Computed values

According to rSCAN, AlMn₂W (space group P4/mmm) (remark: doubtful) has a magnetic moment of 1.29 μB/atom.